Simulation summary

Formula & Case & Method & Remark & Result \\
\hline
half-monolayer O on Mo(110), (2×1) structure with O in threefold-coordinated hollow sites & one impact of a neutral 50 eV Ar atom, θ_in = 0°, aimed 0.1 Å from the topmost atom, here O, along a line 0.10 Å from O 1.1 Å above the top and 1.65 Å from Mo in the top level, surface at 0 K & r2SCAN molecular dynamics & one trajectory, not a mean & kinetic energy of the atoms that stay (at the run's end, after 672 fs) 9.50 eV; gain in potential energy (at the run's end, after 672 fs) 12.77 eV; energy carried off by the damping that stands for the surrounding solid (at the run's end, after 672 fs) 26.60 eV \\
HfO2(-111) (monoclinic, fluorinated, 18.3 F/nm²) & one impact of a neutral 75 eV Ar atom, θ_in = 0°, aimed 0.1 Å from the topmost atom, here F, along a line 0.08 Å from F 1.8 Å above the top and 0.69 Å from Hf in the top level, surface at 0 K & r2SCAN molecular dynamics & one trajectory, not a mean & kinetic energy of the atoms that stay (at the run's end, after 510 fs) 9.14 eV; gain in potential energy (at the run's end, after 510 fs) 18.01 eV; energy carried off by the damping that stands for the surrounding solid (at the run's end, after 510 fs) 21.63 eV \\
β-phase Si3N4(0001), clean and reconstructed & one impact of a neutral 25 eV H atom, normal incidence, impact line 1.78 Å from a N atom 0.8 Å below the top and 0.46 Å from a Si atom 1.9 Å below the top, slab at 0 K & r2SCAN molecular dynamics & one trajectory, not a mean & kinetic energy of the atoms that stay (at the run's end, after 85 fs) 0.82 eV; gain in potential energy (at the run's end, after 85 fs) 0.66 eV; energy carried off by the damping that stands for the surrounding solid (at the run's end, after 85 fs) 0.46 eV \\